Calculated properties

bare Cu(111), reaction C8H17S* + H2O → OctSH + OH* at a full inhibitor layer of 1-octanethiol (bound by OctSH → C8H17S* + ½ H2; 6.1 per nm²), 1.48 nm² cell; r²SCAN+rVV10; H-S distance at the transition state (a bond that the reaction forms): 1.38 Å; O-H distance at the transition state (a bond that the reaction breaks): 1.64 Å; S-Cu distance at the transition state (a bond that the reaction breaks, shortest of 3): 2.38 Å; S-Cu distance at the transition state (a bond that the reaction breaks, longest of 3): 3.60 Å; lower bound on the transition state's imaginary frequency: 48 cm-1; zero-point correction to the transition-state energy (relative to the separated reactants): 0.01 eV